Computed values

thermal ALD of Ru on Ru(0001) using Ru(PF$_3$)$_5$ and N$_2$O, doses: 10 Pa for 2 s then 100 Pa for 10 s, with 5 s purges by a mean-field microkinetic model on RPBE//rev-vdW-DF2 (worse than guessing on published processes) (remark: this model missed its lab check; no growth of Ru; that may be false, as this functional puts deposition too far uphill) => net Ru gain per ALD cycle at a substrate temperature of 100 °C 0.00 atoms/nm², net Ru gain per ALD cycle at a substrate temperature of 200 °C 0.00 atoms/nm², net Ru gain per ALD cycle at a substrate temperature of 300 °C 0.00 atoms/nm², net Ru gain per ALD cycle at a substrate temperature of 400 °C -0.013 atoms/nm²
SiH3(NMe2) adsorbed on bare monoclinic HfO2(001), coverage 0.95 per nm², reacted: split into SiC2H8N (on Hf and O) and H (on Hf), 1 Si-H bond opened by r2SCAN+rVV10 (remark: not checked against measurements; the surface is metastable, as it has a lower form; other products may be lower) => adsorption energy of the reacted state relative to the gas-phase molecule (negative if exothermic) -3.00 eV
Br/Si(100), coverage 8.5 Br nm⁻², adsorbed on the clean p(2×2) buckled-dimer reconstruction, removal of one surface atom as SiBr3(g), cell area 1.18 nm² by rev-vdW-DF2//r2SCAN+rVV10 (remark: not checked against measurements; a rebuilt layer, which a real surface needn't reach; an upper bound) => lowest removal energy found among the sites, with any ligands supplied by the surface 2.28 eV
methylated amorphous SiO2 (a model of SiOCH), with 2.8 Si-CH3 and 1.4 OH per nm², aniline adsorbed, 1.45 nm² cell by r2SCAN+rVV10 (remark: one patch of a glass that a learned potential made; the slab may have a lower form) => nearest-neighbour distance from the molecule's N to surface H 1.87 Å, nearest-neighbour distance from the molecule's H to surface O 2.24 Å, Q$_{Bader}$(adsorbate) 0.06 e
amorphous InGaZnO4 of low density (5.24 g/cm³), O atom (bonded to 2 In and 1 Ga; 3.74 Å from the defect) at interstitial H (charge -1; as a hydroxyl; nearest metals In at 2.4 Å, In at 2.5 Å, Zn at 2.6 Å, Zn at 2.8 Å and Ga at 3.1 Å) by LAK on r2SCAN geometries (remark: such values missed their lab check; a learned potential made the glass; metals trap two of the electrons, and in HSE06 such forms are almost never as stable as charge +1; includes a lasting rearrangement of the glass) => ¹⁷O quadrupole coupling constant (C_Q) 5.39 MHz
a-Si$_3$N$_4$ with an areal density of 4.3 per nm² for NH$_2$ and 4.3 per nm² for NH, reaction [C4H7O]H* + RuO4 → [C4H7O]ORuO2(OH)* at a full inhibitor layer of butanal (bound by butanal → C4H8O*; 0.9 per nm²), supercell area of 1.16 nm² by HSE06-D3(BJ)//r2SCAN+rVV10 (remark: not checked against measurements; its edge-sharing tetrahedra may be unusually reactive; one patch of a glass that a learned potential made; the slab has a lower form) => energy change of reaction from isolated reactants to adsorbed products -2.75 eV
WCl5 adsorbed on a free sheet of graphene, coverage 0.77 per nm², intact by r2SCAN+rVV10 (remark: not checked against measurements) => adsorption energy, negative when adsorption is favourable -0.52 eV
bare Rh(111), surface Rh atom (bonded to 9 Rh, and to Hf of the adsorbate; level with the adsorbate-free surface's top heavy atom) beside the adsorbed product of the step Hf(NMe2)4 → Hf(NMe2)3* + NMe2*, coverage 1.01 per nm² by PBEsol ΔSCF on r2SCAN+rVV10 geometries (remark: its lab check passed, but had no case like this; the product may have lower forms) => binding energy of the Rh 3d5/2 photoemission line (zero at the Fermi level, calibrated using one measured line) 306.91 eV, Rh 3d5/2 BE shift from the substrate signal -0.31 eV
gaseous AlHF, name: fluorohydridoaluminium by r2SCAN-D4//ωB97X-D3(BJ) (remark: not checked against measurements) => vertical ionisation energy (VIE) 8.66 eV, VEA 0.86 eV, adiabatic electron affinity (AEA) 1.14 eV, anion VDE 1.36 eV
alpha-Ga$_2$O$_3$ (space group R$\bar{3}$c, No. 167), substitutional carbon on the gallium site, q = +1, C displaced from the lattice site after relaxation by PBEsol => minimum principal value of the onsite force-constant tensor Φ$_{ii}$ of the carbon atom 20.8 eV/Å², C self-force constant in the principal direction of intermediate stiffness 63.1 eV/Å², on-site force constant of C along the stiffest direction 63.1 eV/Å²
amorphous Al$_2$O$_3$ film surface with an areal OH density of 7.2/nm², reaction PH3 → PH2* + H*, lateral cell area 1.11 nm², under 10 Pa of gas by transition-state theory on r2SCAN+rVV10 (remark: this method missed its lab check on sticking probabilities; includes a surface proton's move; one patch of a glass that a learned potential made; the slab has a lower form; with estimated vibrations) => log10 of the prefactor of the reaction from the adsorbed state in s⁻¹ at 250 °C 12.3, log10 of the forward rate constant from the adsorbed state (s⁻¹) at 250 °C -10.1
surface reaction IrCl(CO)$_3$(ads) + AlH$_2$(ads) → Ir(CO)$_3$(ads) + AlH$_2$Cl(ads) on Al/Ir-terminated IrAl(110) by harmonic transition-state theory on rev-vdW-DF2 (remark: this method missed its lab check on barriers; a bond is so stretched that an adsorbate may be little more than its pieces; the barrier may be far too high, as the path may not begin at the reactant's lowest pose; only an estimate, as no saddle converged) => common logarithm of the rate constant of the forward reaction in s⁻¹ per site, at 200 °C and unit coverages 3.4, common logarithm of the rate constant of the forward reaction in s⁻¹ per site, at 300 °C and unit coverages 5.1, common logarithm of the rate constant of the forward reaction in s⁻¹ per site, at 400 °C and unit coverages 6.2, log10(k$_{rev}$/s⁻¹) at 300 °C, per site at unit coverages -8.1
HCOOH* dissociation into HCO* and OH* on O-precovered Mo(110) (10.7 O/nm²), A = 1.12 nm² by r2SCAN+rVV10//rev-vdW-DF2 (remark: the same calculation in rev-vdW-DF2 missed its lab check on clean surfaces' barriers; the layer rearranges into a lower form than its reference; the layer has a lower arrangement that the search missed; the barrier may be far too high, as the path may not begin at the reactant's lowest pose; counts from the reactant's rearranged layer; the top may be too high, as its layer is in a higher form than the reactant's) => E$_a$ from the adsorbed reactant 0.85 eV
the gas-phase dissociative electron attachment e⁻ + SiH2(nPr) → SiH2 + nPr⁻ by PBE0-D3(BJ)//ωB97X-D3(BJ) (remark: not checked against measurements) => thermodynamic threshold energy at 0 K 2.93 eV
gaseous Rh(PF3)2, name: bis(trifluorophosphine)rhodium by r2SCAN-D4//ωB97X-D3(BJ) (remark: not checked against measurements) => vertical ionisation energy (VIE) 8.13 eV, adiabatic ionization potential 7.49 eV, VEA 1.63 eV, adiabatic electron affinity (AEA) 2.53 eV, anion VDE 3.19 eV
HfZrO$_4$ (space group Pc, No. 7), complex of substitutional carbon on the oxygen site and substitutional aluminum on the zirconium site, polar orthorhombic phase, Hf and Zr in alternate (001) planes, charge +3, on the O site with 2 Zr at 2.04 to 2.16 Å and 1 Hf at 2.13 Å, atom: O with 1 C at 1.29 Å, 1 Zr at 2.17 Å and 1 Hf at 2.46 Å, 1.3 Å from the defect by PBEsol ΔSCF on r2SCAN geometries (remark: such values missed their lab check) => O 1s XPS chemical shift vs. the equivalent site in the defect-free crystal 3.09 eV, O 1s binding energy minus its site-averaged value in the defect-free lattice 2.87 eV